DFT results

MgZnSe2 (space group Pmc21), (100) surface, ending in ZnSe over MgSe and, on the other side, ending in MgSe over ZnSe by r²SCAN+rVV10 => mean surface energy 0.54 J/m², mean tensile surface stress averaged over directions 0.3 N/m
monoclinic IrInSr2O6(011) slab (space group P21/c, no. 14), O-terminated, with Sr beneath and, on the other side, terminated by 2 In, with O beneath by DFT (r2SCAN) => mean surface energy 1.23 J/m², mean tensile surface stress averaged over directions 0.6 N/m
orthorhombic CaSrGe2(102) slab (space group Pmc21, no. 26), Ge-terminated, with Sr beneath and, on the other side, Ge-terminated, with Ca beneath by DFT (r2SCAN) => mean surface energy 0.61 J/m², mean tensile surface stress averaged over directions 0.8 N/m
rhombohedral InNb3P6O24(10-11) slab (space group R3, no. 146), InO-terminated, with O beneath and, on the other side, O-terminated, with PO, O and O beneath by DFT (r2SCAN) => mean surface energy 1.41 J/m², mean tensile surface stress averaged over directions -0.3 N/m
tetragonal GaPt2Ti2Sb(112) slab (space group I-42d, no. 122), Ti-terminated, with Ti and 2 Pt beneath and, on the other side, GaSb-terminated, with 2 Pt beneath by DFT (r2SCAN) => mean surface energy 1.58 J/m², mean tensile surface stress averaged over directions 0.1 N/m
monoclinic Y13Gd3O24(110) slab (space group C2, no. 5), Y-terminated, with GdY2O6 beneath and, on the other side, O-terminated, with YO beneath by DFT (r2SCAN) => mean surface energy 1.33 J/m², filled surface states above valence top 0.36 eV, empty surface states below conduction bottom 0.70 eV, mean tensile surface stress averaged over directions 0.3 N/m
tetragonal SnBe2SiAs4(101) slab (space group I-4, no. 82), Be-terminated, with As and Sn beneath and, on the other side, As-terminated, with Be and As beneath by DFT (r2SCAN) => mean surface energy 1.07 J/m², mean tensile surface stress averaged over directions 1.0 N/m
CuHg2AlTe4 (space group Pmn21), (100) surface, ending in Hg2Te2 over CuAlTe2 and, on the other side, ending in CuAlTe2 over Hg2Te2 by r²SCAN+rVV10 => mean surface energy 0.34 J/m², mean tensile surface stress averaged over directions 0.3 N/m
monoclinic V4NiS8(001) slab (space group C2/m, no. 12), S-terminated, with S and 2 V beneath and, on the other side, terminated by 2 S, with V beneath by DFT (r2SCAN) => mean surface energy 0.62 J/m², mean tensile surface stress averaged over directions 1.0 N/m
rhombohedral NbLi7O6(11-26) slab (space group R3, no. 146), O-terminated, with LiO beneath and, on the other side, terminated by 2 O, with Li4NbO beneath by DFT (r2SCAN) => mean surface energy 0.91 J/m², filled surface states above valence top 0.26 eV, mean tensile surface stress averaged over directions 0.4 N/m
Co4Pt5 (space group I4/mmm), (100) surface, ending in half a plane of Co2Pt over Co2Pt and, on the other side, ending in half a plane of Co2Pt over 3 Pt by DFT (r2SCAN) => mean surface energy 2.13 J/m², mean tensile surface stress averaged over directions 1.7 N/m
monoclinic Nb2Y5O12(110) slab (space group C2/m, no. 12), YO2-terminated, with 2 O beneath and, on the other side, terminated by 2 O, with Nb beneath by DFT (r2SCAN) => mean surface energy 1.20 J/m², mean tensile surface stress averaged over directions 0.6 N/m
CaBe2Ge2-type Ir2HoSi2(101) slab, terminated by 2 Ho, with IrSi beneath and, on the other side, IrSi-terminated, with IrSi and IrSi beneath by DFT (r2SCAN) => mean surface energy 1.97 J/m², mean tensile surface stress averaged over directions 1.3 N/m
triclinic AlInCu2SeS3(100) slab (space group P1, no. 1), S-terminated, with Al beneath and, on the other side, Cu-terminated, with S beneath by DFT (r2SCAN) => mean surface energy 0.54 J/m², mean tensile surface stress averaged over directions -0.1 N/m
Nb3P (space group I-4), (101) surface, ending in 2 Nb over NbP and, on the other side, ending in P over Nb by DFT (r2SCAN) => mean surface energy 2.38 J/m², mean tensile surface stress averaged over directions 2.1 N/m
tetragonal In5IrPr(100) slab (space group P4/mmm, no. 123), PrIrIn2-terminated, with 3 In beneath and, on the other side, terminated by 3 In, with PrIrIn2 beneath by DFT (r2SCAN) => mean surface energy 0.98 J/m², mean tensile surface stress averaged over directions 1.7 N/m
Sc2Mg2PdPt2Zn (space group P-4m2), (001) surface, ending in half a plane of PtZn over ScMg by DFT (r2SCAN) => mean surface energy 1.46 J/m², mean tensile surface stress averaged over directions 0.7 N/m
tetragonal Ga2AgSr5(001) slab (space group I4/mcm, no. 140), Ag-terminated, with 2 Sr beneath and, on the other side, terminated by 2 Sr, with SrGa2 beneath by DFT (r2SCAN) => mean surface energy 0.43 J/m², mean tensile surface stress averaged over directions -0.8 N/m
ZrAl3-type Pd3Mn(101) slab, Pd-terminated, with Pd, Pd, Pd and Pd beneath and, on the other side, Mn-terminated, with Pd and Mn beneath by DFT (r2SCAN) => mean surface energy 1.84 J/m², mean tensile surface stress averaged over directions 1.5 N/m
tetragonal Zn2La2SbAsO2(102) slab (space group P4mm, no. 99), O-terminated, with Zn and Sb beneath and, on the other side, Zn-terminated, with O and As beneath by DFT (r2SCAN) => mean surface energy 0.60 J/m², filled surface states above valence top 0.33 eV, mean tensile surface stress averaged over directions 1.0 N/m
tetragonal FeMnCaP2(103) slab (space group I-4m2, no. 119), Mn-terminated, with P beneath and, on the other side, Fe-terminated, with P beneath by DFT (r2SCAN) => mean surface energy 0.71 J/m², mean tensile surface stress averaged over directions 0.8 N/m
orthorhombic Sm2Li2Ge3(010) slab (space group Cmcm, no. 63), terminated by 2 Li, with Ge beneath and, on the other side, Sm-terminated, with 2 Ge beneath by DFT (r2SCAN) => mean surface energy 1.25 J/m², mean tensile surface stress averaged over directions 0.6 N/m
hexagonal Mn2Ge(10-10) slab (space group P63/mmc, no. 194), terminated by half a plane of MnGe, with 2 Mn beneath and, on the other side, terminated by half a plane of MnGe, with MnGe and 2 Mn beneath by DFT (r2SCAN) => mean surface energy 1.21 J/m², mean tensile surface stress averaged over directions 1.5 N/m
Ga-1212 (GaCu2YSr2O7), (310) facet, Cu-terminated, with Ga beneath and, on the other side, Cu-terminated, with SrO2 beneath by DFT (r2SCAN) => mean surface energy 1.26 J/m², mean tensile surface stress averaged over directions 0.2 N/m
Mn3ZnC (space group Pm-3m), (111) surface, ending in Mn3Zn over C and, on the other side, ending in C over Mn3Zn by DFT (r2SCAN) => mean surface energy 2.01 J/m², mean tensile surface stress averaged over directions 1.2 N/m
hexagonal SnCuSm(0001) slab (space group P63mc, no. 186), terminated by half a plane of Sm, with Cu beneath and, on the other side, terminated by half a plane of Sm, with Sn beneath by DFT (r2SCAN) => mean surface energy 1.41 J/m², mean tensile surface stress averaged over directions 0.8 N/m
La2Y2Sn2O (space group I4/mmm), (103) surface, ending in YO over Sn and, on the other side, ending in Sn over La by DFT (r2SCAN) => mean surface energy 1.10 J/m², mean tensile surface stress averaged over directions 0.8 N/m
cubic Al16Ru7Ti6(111) slab (space group Fm-3m, no. 225), terminated by half a plane of Ti, with 3 Al beneath by DFT (r2SCAN) => mean surface energy 1.88 J/m², mean tensile surface stress averaged over directions 1.0 N/m
hexagonal Al5Ba5Si(0001) slab (space group P-6m2, no. 187), terminated by half a plane of Ba, with BaAl beneath and, on the other side, terminated by half a plane of Ba, with BaSi beneath by DFT (r2SCAN) => mean surface energy 0.50 J/m², mean tensile surface stress averaged over directions 0.7 N/m
hexagonal Co4TbB(10-11) slab (space group P6/mmm, no. 191), Tb-terminated, with Co beneath and, on the other side, Co-terminated, with Co and 2 Co beneath by DFT (r2SCAN) => mean surface energy 2.20 J/m², mean tensile surface stress averaged over directions 0.9 N/m
cubic Fe2La2O7(331) slab (space group Fd-3m, no. 227), terminated by 2 O, with O, LaFe3, O, 2 O, 2 O and La3FeO2 beneath and, on the other side, terminated by 2 O, with 2 O and La3FeO2 beneath by DFT (r2SCAN) => mean surface energy 0.62 J/m², mean tensile surface stress averaged over directions 1.6 N/m
hexagonal Sn4Co6B(0001) slab (space group P63/mmc, no. 194), terminated by 2 Sn, with 3 Co beneath and, on the other side, terminated by 3 Co, with Sn beneath by DFT (r2SCAN) => mean surface energy 1.06 J/m², mean tensile surface stress averaged over directions 0.6 N/m